DFT results

According to rev-vdW-DF2, an ordered monolayer of the amine C12H27N (R-NH2 → RNH2*, R = dodecyl) on bare RuO2(110) (3.4 molecules per nm², 2 per cell) (remark: r2SCAN+rVV10's magnetism here may be an artefact; without spin, though the layer may be magnetic) has a no. of gauche bonds in tails of 0 per cell, an average number of bonds anchoring the adsorbate to the surface of 1 per molecule and a mean bonding distance between nitrogen in the molecule and ruthenium in the surface of 2.18 Å.
According to rev-vdW-DF2, an ordered monolayer of the sulfonic acid C10H5F17O3S (R-SO3H → RSO3* + H*, R = 1H,1H,2H,2H-perfluorodecyl, H* on a surface anion) on clean α-Al₂O₃(11̄02) surface (molecules packed at 3.08 per nm², 3 to a cell) has a no. of gauche bonds in tails of 0 per cell, an average number of bonds anchoring the adsorbate to the surface of 2 per molecule and a mean bonding distance between oxygen in the molecule and aluminum in the surface of 1.91 Å.
At the rev-vdW-DF2 level, an ordered monolayer of the aminosilane C15H35NSi (O-H* + R-SiMe2(NMe2) → O-SiMe2R* + HNMe2, R = undecyl) on 4H-polytype SiC(0001) with every topmost Si atom bearing one OH (molecules packed at 2.44 per nm², 1 to a cell) (remark: on the hexagonally stacked one of this polytype's two terraces) shows a no. of gauche bonds in tails of 0 per cell, an average number of bonds anchoring the adsorbate to the surface of 1 per molecule and a bond length between the molecule's anchoring Si atom and the substrate O of 1.68 Å.
According to rev-vdW-DF2, an ordered monolayer of the alkyne C20H38 (R-C≡CH → RCC* + ½ H2, R = octadecyl) on bare NiAl(110) (4.33 molecules per nm², 1 per cell) has a no. of gauche bonds in tails of 0 per cell, an average number of bonds anchoring the adsorbate to the surface of 6 per molecule, a mean bonding distance between carbon in the molecule and aluminum in the surface of 2.05 Å and a mean bonding distance between carbon in the molecule and nickel in the surface of 2.10 Å.
According to rev-vdW-DF2, an ordered monolayer of the carboxylic acid C12H24O3 (R-COOH → RCOO* + ½ H2, R = 11-hydroxyundecyl) on adsorbate-free TiN(100) (molecules packed at 3.2 per nm², 2 to a cell) has a no. of gauche bonds in tails of 0 per cell, an average number of bonds anchoring the adsorbate to the surface of 2 per molecule and a mean bonding distance between oxygen in the molecule and titanium in the surface of 2.08 Å.
At the rev-vdW-DF2 level, an ordered monolayer of the phosphonic acid C12H27O3P (R-PO(OH)2 → RPO3H* + ½ H2, R = dodecyl) on clean aluminum (111) surface (molecules packed at 3.63 per nm², 1 to a cell) shows a no. of gauche bonds in tails of 0 per cell, an average number of bonds anchoring the adsorbate to the surface of 2 per molecule and a mean bonding distance between oxygen in the molecule and aluminum in the surface of 1.94 Å.
According to rev-vdW-DF2, an ordered monolayer of the alcohol C4H10O (R-OH → RO* + ½ H2, R = butyl) on clean copper (100) surface (molecules packed at 3.94 per nm², 1 to a cell) has a no. of gauche bonds in tails of 0 per cell, an average number of bonds anchoring the adsorbate to the surface of 4 per molecule and a mean bonding distance between oxygen in the molecule and copper in the surface of 2.17 Å.
At the rev-vdW-DF2 level, an ordered monolayer of the phosphonic acid C11H23O3P (R-PO(OH)2 → RPO3H* + H*, R = undec-10-enyl, H* on a surface anion) on adsorbate-free GaN(101̄0) (molecules packed at 2.43 per nm², 2 to a cell) (remark: protons moved, so the layer isn't quite the equation's product) shows a no. of gauche bonds in tails of 1 per cell, an average number of bonds anchoring the adsorbate to the surface of 2 per molecule and a mean bonding distance between oxygen in the molecule and gallium in the surface of 1.86 Å.
At the rev-vdW-DF2 level, an ordered monolayer of the phosphonic acid C11H23O3P (R-PO(OH)2 → RPO3H* + H*, R = undec-10-enyl, H* on a surface anion) on bare rutile SnO2(110) (4.66 molecules per nm², 2 per cell) (remark: sensitive to the slab's thickness; not every molecule is bonded to the surface; protons moved, so the layer isn't quite the equation's product) shows a no. of gauche bonds in tails of 0 per cell, an average number of bonds anchoring the adsorbate to the surface of 1 per molecule and a mean bonding distance between oxygen in the molecule and tin in the surface of 2.12 Å.
According to rev-vdW-DF2, an ordered monolayer of the amine C18H39N (R-NH2 → RNH2*, R = octadecyl) on adsorbate-free ZrN(100) (molecules packed at 3.82 per nm², 2 to a cell) has a no. of gauche bonds in tails of 0 per cell, an average number of bonds anchoring the adsorbate to the surface of 1 per molecule and a mean bonding distance between nitrogen in the molecule and zirconium in the surface of 2.46 Å.
At the rev-vdW-DF2 level, an ordered monolayer of the alcohol C8H18O (R-OH → RO* + H*, R = octyl, H* on a surface anion) on bare GeO₂(110) in the rutile structure (molecules packed at 4.2 per nm², 3 to a cell) (remark: sensitive to the slab's thickness; protons moved, so the layer isn't quite the equation's product) shows a no. of gauche bonds in tails of 0 per cell, an average number of bonds anchoring the adsorbate to the surface of 1 per molecule and a mean bonding distance between oxygen in the molecule and germanium in the surface of 1.96 Å.
At the rev-vdW-DF2 level, an ordered monolayer of the sulfonic acid C10H5F17O3S (R-SO3H → RSO3* + ½ H2, R = 1H,1H,2H,2H-perfluorodecyl) on bare Pt(111) (3 molecules per nm², 1 per cell) shows a no. of gauche bonds in tails of 0 per cell, an average number of bonds anchoring the adsorbate to the surface of 2 per molecule and a mean bonding distance between oxygen in the molecule and platinum in the surface of 2.18 Å.
At the rev-vdW-DF2 level, an ordered monolayer of the phosphonic acid C8H19O3P (R-PO(OH)2 → RPO3H* + H*, R = octyl, H* on a surface anion) on hexagonal La₂O₃, clean (0001) surface (molecules packed at 3.74 per nm², 2 to a cell) (remark: protons moved, so the layer isn't quite the equation's product; includes a rearrangement of the surface) shows a no. of gauche bonds in tails of 0 per cell, an average number of bonds anchoring the adsorbate to the surface of 7 per molecule and a mean bonding distance between oxygen in the molecule and lanthanum in the surface of 2.73 Å.
At the rev-vdW-DF2 level, an ordered monolayer of the sulfonic acid C12H26O3S (R-SO3H → RSO3* + ½ H2, R = dodecyl) on clean nickel (111) surface (molecules packed at 3.21 per nm², 1 to a cell) shows a no. of gauche bonds in tails of 0 per cell, an average number of bonds anchoring the adsorbate to the surface of 2 per molecule and a mean bonding distance between oxygen in the molecule and nickel in the surface of 1.96 Å.
According to rev-vdW-DF2, an ordered monolayer of the alcohol C4H10O (R-OH → RO* + ½ H2, R = butyl) on bare Ir(111) (3.93 molecules per nm², 1 per cell) has a no. of gauche bonds in tails of 0 per cell, an average number of bonds anchoring the adsorbate to the surface of 1 per molecule and a bond length between the molecule's anchoring O atom and the substrate Ir of 2.00 Å.
According to rev-vdW-DF2, an ordered monolayer of the thiol C18H38S (R-SH → RS* + ½ H2, R = octadecyl) on clean titanium (0001) surface (molecules packed at 5.39 per nm², 2 to a cell) (remark: r2SCAN+rVV10's magnetism here may be an artefact; without spin, though the layer may be magnetic) has a no. of gauche bonds in tails of 0 per cell, an average number of bonds anchoring the adsorbate to the surface of 4 per molecule and a mean bonding distance between sulfur in the molecule and titanium in the surface of 2.54 Å.
At the rev-vdW-DF2 level, an ordered monolayer of the thiol C11H25NS (R-SH → RS* + ½ H2, R = 11-aminoundecyl) on bare Ag(111) (5.56 molecules per nm², 2 per cell) (remark: without the metal adatoms that real thiolates bind) shows a no. of gauche bonds in tails of 0 per cell, an average number of bonds anchoring the adsorbate to the surface of 2.5 per molecule and a mean bonding distance between sulfur in the molecule and silver in the surface of 2.55 Å.